First-principles data

When orthorhombic In3B3N4As2 in Amm2, orthorhombic is calculated with r2SCAN+D3(BJ) (remark: doubtful: the result may have an error that comes from the set-up or the analysis), the 589 nm reflectivity is 41.38 %, the index of refraction at 589 nm is 0.821 and the 589 nm extinction coefficient is 1.512.

When orthorhombic AgCu2O4 in Imma, orthorhombic (under biaxial strain of -1.5% in the (010) plane, other dimensions fixed) is calculated with r²SCAN, the 589 nm reflectivity is 36.26 %, the index of refraction at 589 nm is 2.870, the 589 nm extinction coefficient is 1.742, the index of refraction at 193 nm is 1.704 and the 193 nm extinction coefficient is 1.063.

When tetragonal CrCo2PdN in P4/mmm, tetragonal (uniaxial ε_[001] = +2.4%, ε⊥ = 0) is calculated with r²SCAN, the 589 nm reflectivity is 52.33 %, the index of refraction at 589 nm is 2.885, the 589 nm extinction coefficient is 3.019, the index of refraction at 193 nm is 1.500 and the 193 nm extinction coefficient is 1.819.

When RhCo3Ag3Au in P-4m2 is calculated with r²SCAN (remark: doubtful: it relaxed to a cell whose proportions differ from the given one's by over 8%), the 589 nm reflectivity is 63.42 %, the index of refraction at 589 nm is 2.123, the 589 nm extinction coefficient is 3.669, the index of refraction at 193 nm is 1.274 and the 193 nm extinction coefficient is 1.564.